Calculated properties

HSE06@PBE predicts that TaO2F (tantalum dioxide fluoride) (No. 123) (+1.5% strain applied along the [110] axis) has a calculated band gap of 3.37 eV. In experiments on unstrained TaO2F (Pm-3m), the optical gap is 4.1 eV (powder, diffuse reflectance). HSE06 predicts that AuCuO (No. 67) (under an applied pressure of 3 GPa) has a calculated band gap of 1.26 eV. GW (G₀W₀@PBE) predicts that ordered AlP0.5As0.5 (No. 160) ((0001) in-plane biaxial strain of +1%) has a calculated band gap of 2.10 eV. PBE gives zinc-blende cobalt mononitride (-3.6% strain along [111], no Poisson relaxation) a calculated band gap of 0.00 eV. PBEsol predicts that BaIn2HfO6 (No. 123) has a calculated band gap of 0.95 eV. HSE06@PBE predicts that GeHf2N4 (Pm) has a calculated band gap of 2.47 eV. HSE06@PBE predicts that LiNbO3 (Pna21) has a calculated band gap of 5.15 eV. Measurements on LiNbO3 (phase not stated) find a band gap of 4.19 eV (6 K, indirect, optical absorption). PBEsol predicts that CaMgS2 (No. 166) has a calculated band gap of 2.55 eV. PBEsol predicts that ordered PbZr0.5Ti0.5O3 (No. 25) ((001) in-plane biaxial strain of +1%) has a calculated band gap of 2.27 eV. GLLB-SC predicts that Mg3Cd3S4Se2 (No. 8) has a calculated band gap of 1.52 eV. LDA predicts that Co3Au5 (No. 99) has a calculated band gap of 0.00 eV. PBEsol+D3(BJ) gives CaGa2SnO6 (No. 148) (under an applied pressure of 3 GPa) a calculated band gap of 3.24 eV. HSEsol gives Cs2AuMnCl6 (No. 164) a calculated band gap of 0.00 eV. RPBE gives InGaAl2Sb4 (Cm) (+1% uniaxial strain along [001], other dimensions held) a calculated band gap of 0.48 eV. LDA predicts that xifengite (Fe5Si3) has a calculated band gap of 0.00 eV. As measured, it has a band gap of 0 eV (metallic, no gap). SCAN gives ordered Ge0.7Si0.3 (No. 160) a calculated band gap of 0.57 eV. HSE06@PBE gives InAlBN3 (No. 8) a calculated band gap of 2.93 eV. WC predicts that RbAgF3 (No. 221) (+1% strain applied along the [111] axis) has a calculated band gap of 0.00 eV. PBEsol0 gives ordered Sn0.5Ge0.5S0.25Se0.75 (No. 6) a calculated band gap of 1.59 eV. rVV10 gives body-centered cubic wolfram a calculated band gap of 0.00 eV. When it is measured, the band gap is 0 eV (a metal, no gap). GW (G₀W₀@PBE) gives 1T-hafnium disulphide ((0001) in-plane biaxial strain of -1.5%) a calculated band gap of 1.68 eV. In experiments on unstrained HfS2 (P-3m1), the band gap is 2.0 eV (indirect). PBE0@PBE gives wurtzite GaN (P63mc) a calculated band gap of 3.58 eV. Experimentally, GaN (P63mc) has a band gap of 3.5 eV (bulk). HSE06 gives a sheet of PbSb2Te4 a calculated band gap of 1.15 eV. GFN1-xTB (tight binding) predicts that NbMo3S7Se (No. 6) ((001) in-plane biaxial strain of +3%) (remark: doubtful: it relaxed to a cell whose proportions differ from the given one's by over 8%) has a calculated band gap of 0.00 eV.